DFT results

Within r2SCAN+rVV10, rhombohedral Fe(OH)F (R3m) (temperature: 300) (remark: without scattering by spins) is found to have a largest eigenvalue of κ_lat (r2SCAN, phonon BTE, T = 300 K) of 4.62 W/m-K, a directionally averaged lattice thermal conductivity κl at room temperature for a monoisotopic composition (Peierls–Boltzmann equation, r2SCAN) of 4.41 W/m-K, a r2SCAN phonon thermal conductivity in the a direction at room temperature from Boltzmann transport theory of 4.62 W/m-K, a κ_lat,b (300 K, BTE, r2SCAN) of 4.62 W/m-K and a κL,c(300 K) from DFT (r2SCAN) + phonon BTE of 3.97 W/m-K.